Calculated properties

GaY3N4 [P-43m] by PBE => mass per unit volume 4.899 g/cm3, mean nearest-neighbour distance 2.139 Å, cell length a 5.105 Å, average Y-site bond length (4 nearest neighbors) 2.263 Å
indium nitride [P-6m2] by PBE (remark: doubtful) => density of states within about 0.4 eV of the Fermi energy 0.191 states/eV per atom
AlBiO3 [R-3] by PBE+D3(BJ) (remark: without LO-TO splitting) => highest optical phonon frequency at Γ 706 1/cm
SnSSe, sheet by r²SCAN (remark: doubtful) => VBM depth below vacuum 6.58 eV